First-principles data

Ca₃NiCu₈ (R3̄m)
functional: r²SCAN
hyperbolic bandwidth: 0.00 eV
average interband contribution to Im(ε) in the 800–2500 nm range: 38

Mg4Ag2ZnGa2 (P-1)
functional: r²SCAN
hyperbolic bandwidth: 0.00 eV
average interband contribution to Im(ε) in the 800–2500 nm range: 63